Calculated properties

Within HSE06, substitutional Cr (Cr_{Ge}) in Ge-I (spin state with total moment 3 μB for defect charge -1 and 4 μB for defect charge -2) (remark: this level is far from its measurements) is found to have a mass-weighted displacement ΔQ between the charge states (-1/-2) of 3.37 amu^½ Å and a largest displacement of an atom between the charge states (-1/-2) of 0.18 Å.
A N–S defect pair (N_{Si}–S_{Si}) in diamond cubic Si in Fd-3m, cubic (charge 0, C3v symmetry, local vibrational mode: the only one, 2-fold degenerate) was studied in HSE06 at r2SCAN's lattice, where its harmonic wavenumber (64-site cell, one k-point) equals 685 cm-1.
Within rev-vdW-DF2, the decomposition CH2N* → CH2* + N* over Si-terminated IrSi(011), indexed with b < a < c (remark: this method missed its lab check) is found to have an activation barrier from the adsorbed reactant of 1.86 eV.
Within r2SCAN+rVV10, a 6-atom Ta cluster on bare GaN(10-10) (lowest form found, unreacted with the surface) (remark: this method missed its lab check; a larger cell may hold a lower, longer shape; rests on an intact structure that is metastable against reacting with the surface; the flat form isn't level) is found to have a binding energy per atom against isolated adatoms (positive if bound) of 0.41 eV, an energy to detach one atom as an isolated adatom of 0.53 eV, an energy per atom relative to the bulk metal of 1.78 eV, a binding energy per atom against free atoms (positive if bound) of 6.53 eV, an energy to split into adsorbed clusters of 4 and 2 atoms of 1.54 eV and an energy to split into adsorbed clusters of 3 and 3 atoms of 2.00 eV.
Within r2SCAN, interstitial H in ZnTe in F-43m (in its lowest form at each charge) (remark: not checked against measurements) is found to have a lowest principal value of the elastic dipole (positive if it expands the crystal) (charge -1, Fermi level at the valence band top) of 0.5 eV, a middle principal value of the elastic dipole (positive if it expands the crystal) (charge -1, Fermi level at the valence band top) of 1.8 eV and a highest principal value of the elastic dipole (positive if it expands the crystal) (charge -1, Fermi level at the valence band top) of 2.1 eV.
*Al(C2H5)(CH3) → *Al(CH3) + *C2H5 on the Al-terminated (110) facet of Al3Ti was studied in optB88-vdW//rev-vdW-DF2 (remark: this method puts whole depositions too far uphill), where its reaction energy (each species adsorbed separately) equals 0.03 eV.
an interstitial O2 molecule in a-InGaZnO of composition In:Ga:Zn = 2:3:1 (charge -2, as a peroxide ion, with O bonded to In at 2.09 Å, In at 2.44 Å, In at 2.47 Å, and O bonded to Ga at 1.87 Å, Ga at 2.15 Å) was studied in r2SCAN (remark: a learned potential made the glass), where its O-O bond length equals 1.470 Å, its highest harmonic wavenumber of the defect's atoms, with the host held equals 883 cm-1 and its mean Bader charge of that O equals -0.70 e.
Within PBEsol + defect scattering theory, off-center F on Al's site in Al3Ru2 in I4/mmm, tetragonal (Al 2a site) (remark: not checked against measurements) is found to have a residual resistivity in the dilute limit (averaged over directions) of 66.9 μΩ cm per at.%.
Within HISS, interstitial oxygen in amorphous indium gallium zinc oxide (In:Ga:Zn = 2:1:2) (at a site where it rests at charge 0 as a peroxide ion, with O bonded to Zn at 2.10 Å, In at 2.20 Å, In at 2.21 Å, and O bonded to In at 2.28 Å, In at 2.41 Å, In at 2.51 Å) (remark: a learned potential made the glass; not checked against measurements, and a related check on crystals missed; a single hole may be bound too weakly; one site in one model) is found to have an effective correlation energy U of -1.64 eV.
The reaction RuCp2 → C10H9Ru* + H* (by C-H scission, and then H2O leaves to the gas, taking the surface's OH with it; RuCp2 = bis(cyclopentadienyl)ruthenium) on (0001) surface of wurtzite CoO bearing 5.7 bridging OH groups per square nanometre, representing cobalt native oxide (A = 1.40 nm², P = 10 Pa) was studied in transition-state theory on r2SCAN+rVV10 (remark: not checked against measurements), where its Arrhenius activation energy of desorption of the gaseous product (250 °C) equals 1.00 eV, its log10 of the prefactor of desorption of the gaseous product in s⁻¹ (250 °C) equals 16.7 and its log10 of the rate constant of desorption of the gaseous product in s⁻¹ (250 °C) equals 7.1.
Within PBE0-D3(BJ)/SMD//B3LYP-D4 with 12 explicit outer waters, the ligand exchange reaction [Al(H2O)6]³⁺ + H3SiO4⁻ → [Al(H3SiO4)(H2O)5]²⁺ + H2O in water (ligand, in any protonation state: silicate) (remark: the same calculation in ωB97M-V/SMD missed its lab check; the method's mean absolute error on like measurements is 2.2 log units) is found to have a log10 of the binding constant at 25 °C of 4.3.
Within HSE06, vacancy-compensated Ni-doped ZrO2 (monoclinic, P21/c) with 3.12% Ni on cation sites and 1.56% vacancies on O sites (0 GPa, Zr31NiO63 quasirandom supercell, single configuration) (remark: not checked against measurements) is found to have a shortest edge of the pseudocubic cell of 5.152 Å, a middle edge of the pseudocubic cell of 5.184 Å and a longest edge of the pseudocubic cell of 5.326 Å.
A Ga atom (neighbours O at 1.83, 1.85, 1.87 and 1.88 Å; nearest metal In at 2.95 Å) in amorphous In-Ga-Zn oxide (In:Ga:Zn = 2:1:1) (defect-free, quenched sample 3) was studied in r2SCAN ΔSCF (remark: not checked against measurements; a learned potential made the glass), where its core-level Ga 2p binding-energy shift (relative to its element's mean in the defect-free film) equals 0.42 eV.
the aqueous complexation reaction [V(H2O)6]3+ + NH3 = [V(NH3)(H2O)5]3+ + H2O was studied in r2SCAN-D4/SMD//B3LYP-D4 with no outer waters (remark: the same calculation in ωB97M-V/SMD missed its lab check; the method's mean absolute error on like measurements is 8.8 log units), where its log10 of the binding constant at 25 °C equals 6.2.
A surface Si atom (bonded to 3 Co and 2 Si, and to O of the adsorbate; 0.2 Å below the adsorbate-free surface's top heavy atom) beside intact adsorbed CF3COOH on adsorbate-free CoSi2(111) cut to expose an intact Si-Co-Si sandwich layer (at a coverage of 0.91/nm²) was studied in r2SCAN on r2SCAN+rVV10 geometries (remark: at best metastable, as a reacted form is lower), where its Bader charge of Si (ground state) equals 0.99 e and its Bader charge of Si (with the core hole, counting its charge) equals 0.22 e.
interstitial O in amorphous InGaZnO4 (charge -2, as an oxide ion, with O bonded to Ga at 1.96 Å, Zn at 2.08 Å, In at 2.12 Å, In at 2.13 Å) was studied in r2SCAN (remark: a learned potential made the glass), where its highest harmonic wavenumber of the defect's atoms, with the host held equals 518 cm-1 and its Bader charge of that O equals -1.29 e.
the Ge–Si bond-breaking reaction with two HF in aqueous etching of SiGe, modeled by the GeH2(SiH3)-SiH3 cluster (3 more waters included explicitly, 1 mol dm⁻³ etchant with its components already associated, proceeds directly with no adduct) was studied in PBE0-D3(BJ)/SMD//B3LYP-D4 (remark: this method missed its lab check; ωB97M-V's barriers for Ge and SiGe are far above those from measured etch rates), where its Gibbs energy barrier at 25 °C (largest rise from the reactants or any minimum reached first) equals 181.7 kJ/mol and its log10 of the Eyring rate per bond in s⁻¹ (25 °C, 1 mol/L of preassociated etchant) equals -19.0.
the decomposition of surface-bound CH3CH2CH2CH3 to surface-bound CH3CH2CH2CH2 and hydrogen adatom on Ir(111) was studied in r2SCAN+rVV10//rev-vdW-DF2 (remark: the same calculation in rev-vdW-DF2 missed its lab check), where its activation barrier from the adsorbed reactant equals 0.53 eV and its energy of the transition state relative to the gas-phase reactant equals -0.17 eV.
vacancy-compensated Gd-doped Pca2₁ Hf0.5Zr0.5O2, Gd on 6.25% of cation sites and vacancies on 1.56% of O sites ((111) film with ε_xx = ε_yy = -3% in the film plane, one quasirandom Hf15Zr15Gd2O63 supercell, monodomain, index 1 for the long axis, index 3 for the polarization direction relative to fluorite) was studied in r2SCAN (remark: not checked against measurements), where its elastic constant C11 equals 403 GPa, its elastic constant C22 equals 401 GPa, its elastic constant C33 equals 396 GPa, its elastic constant C23 equals 139 GPa, its elastic constant C13 equals 145 GPa and its elastic constant C12 equals 176 GPa.
Within r2SCAN+rVV10, the reaction H* + H* → H2(g) (recombinative desorption) at neighbouring atoms of two dimers in one row (Si-H and Ge-H) on Si(001) surface with a 2×1 surface unit cell and H termination (2.36 nm² slab cell) is found to have a H-H distance at the transition state (a bond that the reaction forms) of 0.80 Å, a Si-H distance at the transition state (a bond that the reaction breaks) of 2.27 Å, a Ge-H distance at the transition state (a bond that the reaction breaks) of 2.33 Å and a lower bound on the transition state's imaginary frequency of 286 cm-1.
Within r2SCAN with a full core hole, an O atom (neighbours In at 2.11 Å (which has 5 O), In at 2.14 Å (6 O), In at 2.18 Å (5 O); 2.56 Å from the defect) at an O vacancy (charge +2; the missing O was bonded to 1 In, 2 Ga and 1 Zn; nearest metals In at 2.2 Å, Ga at 2.2 Å, Ga at 2.4 Å, Zn at 3.1 Å and Ga at 3.2 Å) in amorphous In-Ga-Zn oxide (In:Ga:Zn = 4:2:3) (1 eV broadening, energy scale calibrated to ZnO's measured peak) (remark: not checked against measurements; a learned potential made the glass; the structure isn't a minimum in HSE06) is found to have a peak cross-section of the O K-edge absorption (1st of 2 peaks) of 1.23 Mb and a peak cross-section of the O K-edge absorption (2nd of 2 peaks) of 0.80 Mb.
Within scalar-relativistic CCSD(T), an isolated pair of neutral H and V atoms (lowest electronic state found, head-on collision, by centre-of-mass energy) (remark: not checked against measurements) is found to have a distance of closest approach (at 1000 eV) of 0.1444 Å and a distance of closest approach (at 3000 eV) of 0.0697 Å.
Within r2SCAN+rVV10, BN in P63/mmc, hexagonal (layered hexagonal structure, in tension along [0001], other stresses relaxed) (remark: not checked against measurements) is found to have an engineering tensile strain at the peak stress of 15 %.
F on O's site next to interstitial N in monoclinic HfO2 in P21/c (charge 0, on the O site with 3 Hf at 2.04 to 2.14 Å, atom: O with 1 N at 1.51 Å and 3 Hf at 2.11 to 2.70 Å, part of the defect) was studied in r2SCAN ΔSCF (remark: such values missed their lab check), where its core-level O 1s binding-energy shift (relative to the mean over O's sites in the perfect crystal) equals 1.00 eV, its initial-state part of the O 1s shift (relative to the mean over O's sites in the perfect crystal) equals 1.11 eV and its final-state (screening) part of the O 1s shift (relative to the mean over O's sites in the perfect crystal) equals -0.11 eV.
2-atom Sb cluster on the Cu(111) surface (best structure from the search, no reaction with the substrate) was studied in RPBE (remark: the same calculation in r2SCAN+rVV10 missed its lab check), where its binding energy per atom against isolated adatoms (positive if bound) equals 0.13 eV, its energy to detach one atom as an isolated adatom equals 0.27 eV and its binding energy per atom against free atoms (positive if bound) equals 2.73 eV.
Within transition-state theory on r2SCAN+rVV10 with PBEsol's prefactor, an isolated Ti adatom at the A-type step (square microfacet) of Ru(0001) (remark: this method missed its lab check on barriers; the slab's magnetism may be an artefact) is found to have a rate per path of hopping along the step's foot (25 °C) of 53 s⁻¹, a rate per path of hopping along the step's foot (100 °C) of 8300 s⁻¹, a rate per path of hopping along the step's foot (250 °C) of 2.7e+06 s⁻¹ and a rate per path of hopping along the step's foot (400 °C) of 6.5e+07 s⁻¹.
Within ωB97X-D3(BJ), gaseous HfCl3(OCH2CF3)⁺ (doublet, rearranged, cation of: trichloro(2,2,2-trifluoroethoxo)hafnium) is found to have a Hirshfeld charge on the Hf atom of 0.79 e, a least positive Hirshfeld charge on one Cl atom of -0.09 e, a most positive Hirshfeld charge on one Cl atom of 0.08 e, a Hirshfeld spin population on the Hf atom of 0.00, a lowest Hirshfeld spin population on one Cl atom of 0.00 and a highest Hirshfeld spin population on one Cl atom of 0.51.
Within r2SCAN+rVV10, a gain peak (mostly the O-H stretch of weakly hydrogen-bonded OH bonded to two Al; the higher in wavenumber of 2 such) in the infrared difference spectrum (after less before, reacting groups only, field normal to the surface, 20 cm-1 line width) of the step O-H* + SiMe2(NMe2)2 → O-SiMe2(NMe2)* + HNMe2 on α-Al2O3(0001) (hydroxylated, bridging OH: 15.3 nm⁻²) (lateral cell size 1.4 nm²) (remark: not checked against measurements; the product may have lower forms) is found to have an infrared intensity gained (per cell, as that of one line of the same height) of 38 km/mol.
Within HSE06 + Boltzmann transport with a constant relaxation time, La7Pt3 in P63mc, hexagonal (r2SCAN-relaxed structure) (remark: the same calculation in r2SCAN missed its lab check on Hall coefficients for a constant mean free path; the mean Hall coefficient's sign depends on the scattering that is assumed) is found to have an ordinary weak-field Hall coefficient at 295 K (negative if electron-like) (field along a) of 10.8 ×10⁻¹⁰ m³/C, an ordinary weak-field Hall coefficient at 295 K (negative if electron-like) (field along c) of -15.5 ×10⁻¹⁰ m³/C and an ordinary weak-field Hall coefficient at 295 K (negative if electron-like) (averaged over directions) of 2.02 ×10⁻¹⁰ m³/C.
Within ωB97M-V//ωB97X-D3(BJ), the CFBr⁻ + H dissociation channel of electron attachment to an isolated CHFBr molecule (remark: not checked against measurements) is found to have a thermochemical threshold energy at 0 K of 1.94 eV.
the gas-phase reaction SnH3(OEt) → SnH2 + EtOH was studied in PBE0-D3(BJ) (remark: not checked against measurements), where its reaction enthalpy at 298 K equals 92.9 kJ/mol and its reaction entropy at 298 K and 1 bar equals 150 J/(mol K).
free-standing InSe monolayer with B at the In site was studied in HSE06 (remark: a charge is only barely stable), where its most stable charge with Fermi level in mid gap equals 0.00 e, its highest stable charge equals 1 e and its lowest stable charge equals 0.00 e.